Calculated properties

Compound; Space group; Method; Remark; ΔEf [eV per atom]
TiVGe; I4/mmm; r²SCAN+rVV10; -; -0.66
KCsLiVTe4; I-4; r²SCAN+SOC; -; -0.83
Hf2ZrAlC4; Pmmm; AM05; -; -0.48
Ti3Rh5; P4/mmm; optB86b-vdW; doubtful: it includes the strain energy of another functional's geometry; -0.63
Y2CdCu3; P4mm; r2SCAN; -; -0.17
Co3Al2Ge; Cmmm; vdW-DF2; -; -0.32
Ra2LaMoO6; Fm-3m; PBEsol; -; -2.75
Sn4GeS4Se6; P3m1; optB88-vdW; -; -0.31